Calculated properties

Compound & System & Functional & Remark & Result \\
\hline
freestanding (101)-oriented HfO₂ thin film 8 cation layers thick, cut from the ferroelectric orthorhombic Pca2_1 phase & polar axis ∥ c, 1×2 cell (73 Å²), OH⁻ adsorption on the (+) face and H⁺ adsorption on the (−) face, 3 each per cell & r²SCAN+rVV10 & not checked against measurements & polar displacement in the film's middle as a share of the bulk's (along the bulk's direction) 135 %; polar displacement of the cations relative to the anions in the film's middle (in-plane magnitude) 0.249 Å; polar displacement of the cations relative to the anions in the film's middle (toward the positive face) 0.299 Å \\
freestanding (110)-oriented Hf₀.₅Zr₀.₅O₂ thin film 8 cation layers thick, cut from the ferroelectric orthorhombic Pca2_1 phase & polar axis [001], Hf planes alternating with Zr planes, NH-for-O substitution at a coverage of 3 per 37 Å² on each surface & r²SCAN+rVV10 & not checked against measurements & polar displacement in the film's middle as a share of the bulk's (along the bulk's direction) 87 %; polar displacement of the cations relative to the anions in the film's middle (in-plane magnitude) 0.251 Å; polar displacement of the cations relative to the anions in the film's middle (out-of-plane magnitude) 0.000 Å \\
freestanding (011)-oriented ZrO₂ thin film 8 cation layers thick, cut from the ferroelectric orthorhombic Pca2_1 phase & polar axis [001], F-substituted surfaces, 2 O per 38 Å² on each face exchanged for 2 F apiece & r²SCAN+rVV10 & not checked against measurements; it may have no barrier to the lower form; only metastable & polar displacement in the film's middle as a share of the bulk's (along the bulk's direction) 62 %; polar displacement of the cations relative to the anions in the film's middle (in-plane magnitude) 0.188 Å; polar displacement of the cations relative to the anions in the film's middle (toward the positive face) 0.067 Å \\